Calculated properties

[HSE06 ΔSCF on r²SCAN geometries] In-Ga-Zn oxide (amorphous, 3:1:1 metal atomic ratio), hydroxyl's O at an O vacancy holding two H (charge +2) (remark: a learned potential made the glass; some sites include a lasting rearrangement of the glass): O 1s XPS BE shift variability between sites (1 SD, n = 8) = 0.47 eV
[r²SCAN ΔSCF] non-crystalline Ga-Zn oxide of metal composition Ga:Zn = 1:2, O atom (of those within 4 Å) whose 1s level changes most at an O vacancy (charge +2) (remark: not checked against measurements; a learned potential made the glass; most sites include a lasting rearrangement of the glass): O 1s XPS BE shift variability between sites (1 SD, n = 31) = 0.53 eV
[LAK ΔSCF on r²SCAN geometries] amorphous Ga-Zn oxide (Ga:Zn = 5:1), O atom (of those within 4 Å) whose 1s level changes most at an O vacancy holding one H (charge +1) (remark: not checked against measurements; a learned potential made the glass; some sites include a lasting rearrangement of the glass): O 1s XPS BE shift variability between sites (1 SD, n = 24) = 0.57 eV